{"formula": "C6H8N2O2", "sg": "P2_1/c, No. 14", "xc": "r²SCAN+rVV10", "average volume of carbon atoms by Bader partitioning [Å^3]": 9.0, "average volume of hydrogen atoms by Bader partitioning [Å^3]": 5.7, "average volume of oxygen atoms by Bader partitioning [Å^3]": 16.0, "average volume of nitrogen atoms by Bader partitioning [Å^3]": 9.1}
{"formula": "BaZn2Sn2", "sg": "I4/mmm, No. 139", "xc": "DFT (r2SCAN)", "average volume of barium atoms by Bader partitioning [Å^3]": 27.5, "average volume of zinc atoms by Bader partitioning [Å^3]": 20.3, "average volume of tin atoms by Bader partitioning [Å^3]": 29.6}
{"formula": "Ce2SnAt2", "sg": "R-3m, No. 166", "xc": "r²SCAN+rVV10", "average volume of cerium atoms by Bader partitioning [Å^3]": 24.5, "average volume of tin atoms by Bader partitioning [Å^3]": 44.8, "average volume of astatine atoms by Bader partitioning [Å^3]": 54.1}
{"formula": "La3Pd2ZnIn3", "sg": "P-62m, No. 189", "xc": "DFT (r2SCAN)", "average volume of lanthanum atoms by Bader partitioning [Å^3]": 23.1, "average volume of palladium atoms by Bader partitioning [Å^3]": 26.2, "average volume of zinc atoms by Bader partitioning [Å^3]": 19.4, "average volume of indium atoms by Bader partitioning [Å^3]": 26.0}
{"formula": "Ti2Nb2GaC3", "sg": "P63/mmc", "xc": "DFT (r2SCAN)", "average volume of titanium atoms by Bader partitioning [Å^3]": 9.7, "average volume of niobium atoms by Bader partitioning [Å^3]": 10.8, "average volume of gallium atoms by Bader partitioning [Å^3]": 22.1, "average volume of carbon atoms by Bader partitioning [Å^3]": 12.1}
{"formula": "Mg2CdAs2", "sg": "P3m1, No. 156", "xc": "DFT (r2SCAN)", "average volume of magnesium atoms by Bader partitioning [Å^3]": 6.8, "average volume of cadmium atoms by Bader partitioning [Å^3]": 21.9, "average volume of arsenic atoms by Bader partitioning [Å^3]": 36.5}
{"formula": "MgNbF6", "sg": "C2/m, No. 12", "xc": "DFT (r2SCAN)", "average volume of magnesium atoms by Bader partitioning [Å^3]": 4.5, "average volume of niobium atoms by Bader partitioning [Å^3]": 10.5, "average volume of fluorine atoms by Bader partitioning [Å^3]": 15.9}
{"formula": "TaMnFe", "sg": "Imma, No. 74", "xc": "DFT (r2SCAN)", "average volume of tantalum atoms by Bader partitioning [Å^3]": 15.4, "average volume of manganese atoms by Bader partitioning [Å^3]": 12.4, "average volume of iron atoms by Bader partitioning [Å^3]": 12.9}
{"formula": "NaUSiO5", "sg": "C2/c, No. 15", "xc": "r²SCAN+U", "average volume of sodium atoms by Bader partitioning [Å^3]": 9.4, "average volume of uranium atoms by Bader partitioning [Å^3]": 15.4, "average volume of silicon atoms by Bader partitioning [Å^3]": 2.9, "average volume of oxygen atoms by Bader partitioning [Å^3]": 17.0}
{"formula": "Gd3CoNi", "sg": "C2/m, No. 12", "xc": "DFT (r2SCAN)", "average volume of gadolinium atoms by Bader partitioning [Å^3]": 23.4, "average volume of cobalt atoms by Bader partitioning [Å^3]": 25.1, "average volume of nickel atoms by Bader partitioning [Å^3]": 21.2}
{"formula": "LaOsRhB2", "sg": "F222, No. 22", "xc": "DFT (r2SCAN)", "average volume of lanthanum atoms by Bader partitioning [Å^3]": 20.4, "average volume of osmium atoms by Bader partitioning [Å^3]": 19.2, "average volume of rhodium atoms by Bader partitioning [Å^3]": 17.8, "average volume of boron atoms by Bader partitioning [Å^3]": 9.5}
{"formula": "C20H26CoF8N4O10", "sg": "P-1, No. 2", "xc": "r²SCAN+rVV10", "average volume of nitrogen atoms by Bader partitioning [Å^3]": 11.2, "average volume of hydrogen atoms by Bader partitioning [Å^3]": 5.3, "average volume of cobalt atoms by Bader partitioning [Å^3]": 9.3, "average volume of carbon atoms by Bader partitioning [Å^3]": 7.5, "average volume of oxygen atoms by Bader partitioning [Å^3]": 16.2, "average volume of fluorine atoms by Bader partitioning [Å^3]": 14.6}